* RbSO2H [C2/m], N substituting for O (site 2 of 3), 1 in 16: SCAN0 computed occupied-unoccupied gap 3.433 eV, total spin magnetic moment of the cell 1 μ_B, max. atomic spin moment m_s 0.538 μ_B
* GeSi5Sn6 [P3m1], neutral interstitial fluorine atom, cell size N_atoms = 36: DFT (PBEsol) computed occupied-unoccupied gap 0.000 eV